Simulation summary

We ran DD-PBE0 on HSE06 geometries on the Ge_{Zr}-Vac_{O} associate in baddeleyite (zirconium(IV) oxide) (charge +1, spin 1/2, on the O site with 3 Zr at a mean 2.09 Å, about C1 symmetry, nucleus: O with 3 Zr at 2.10 to 2.20 Å, 2.45 Å from the atom with the most spin) (remark: this charge is never the stable one) and found that its a_iso(¹⁷O) is -22.7 MHz, its anisotropic ¹⁷O hyperfine coupling constant b (A∥ = a + 2b) is -6.36 MHz and its atomic spin population (Voronoi partitioning) is 0.046 electrons. When the Hf_{Si}-S_{O} associate in low quartz (silicon(IV) oxide) (charge +3, spin 1/2, about C1 symmetry, nucleus: O with 1 Si at 1.66 Å and 1 Hf at 1.89 Å, 2.93 Å from the atom with the most spin) is calculated with HSE06, the a_iso(¹⁷O) is -7.26 MHz, the anisotropic ¹⁷O hyperfine coupling constant b (A∥ = a + 2b) is -2.52 MHz, the ¹⁷O quadrupole coupling constant is -3.07 MHz, the η_EFG is 0.22, the atomic spin population (Voronoi partitioning) is 0.020 electrons and the PAW-sphere s spin population of the atom is 0.001 electrons. We ran DD-PBE0 on HSE06 geometries on Cu on Ge's site in rutile GeO2 (P42/mnm) (charge 0, spin 3/2, about Cs symmetry, nucleus: O with 2 Ge at 1.84 to 1.86 Å and 1 Cu at 1.90 Å, 1.9 Å from the atom with the most spin) and found that its a_iso(¹⁷O) is -23.7 MHz, its anisotropic ¹⁷O hyperfine coupling constant b (A∥ = a + 2b) is -10.4 MHz, its ¹⁷O quadrupole coupling constant is 8.66 MHz and its atomic spin population (Voronoi partitioning) is 0.173 electrons. We ran DD-PBE0 on HSE06 geometries on Mg on Al's site next to Mg on Al's site in α-Al2O3 (R-3c) (charge 0, spin 1, about Ci symmetry, nucleus: O with 3 Al at 1.82 to 1.94 Å and 1 Mg at 1.94 Å, 2.86 Å from the atom with the most spin, mean of 2 alike) and found that its a_iso(¹⁷O) is -1.39 MHz, its anisotropic ¹⁷O hyperfine coupling constant b (A∥ = a + 2b) is -2.20 MHz, its ¹⁷O quadrupole coupling constant is 2.48 MHz and its atomic spin population (Voronoi partitioning) is 0.025 electrons.